Simulation summary

| crystal | system | functional | remark | result |
|---|---|---|---|---|
| amorphous SiO₂ with 4.1 OH/nm² | reaction Ru(acac)2(CO)2 → Ru(acac)2(CO)* + CO (Ru(acac)2(CO)2 = bis(acetylacetonato)dicarbonylruthenium) at a full inhibitor layer of bis(dimethylamino)dimethylsilane (bound by SiMe2(NMe2)2 + H* → SiC4H12N* + C2H7N; 2.1 per nm²), less one molecule per cell,, 1.45 nm² cell | ωB97M-V//r2SCAN+rVV10 | not checked against measurements; an unconfirmed saddle; one patch of a glass that a learned potential made; the reference layer relaxed to a lower form; the slab has a lower form | transition-state energy relative to the separated reactants 0.71 eV; activation barrier from the adsorbed state 2.03 eV; transition-state destabilization by the inhibitor (positive if raised), inhibited minus uninhibited surface at their respective best sites 0.36 eV |
| amorphous Si3N4 with 4.3 NH2 and 4.3 NH per nm² | reaction [C7H5O2]* + HfCl4 → Cl* + [C7H5O2]HfCl3 at a full inhibitor layer of benzoic acid (bound by PhCOOH + NH2* → C7H5O2* + NH3; 4.3 per nm²), 1.16 nm² cell | rev-vdW-DF2//r2SCAN+rVV10 | not checked against measurements; a higher saddle may lie on the way; its edge-sharing tetrahedra may be unusually reactive; one patch of a glass that a learned potential made; the slab has a lower form | transition-state energy relative to the separated reactants 2.55 eV; activation barrier from the adsorbed state 2.88 eV |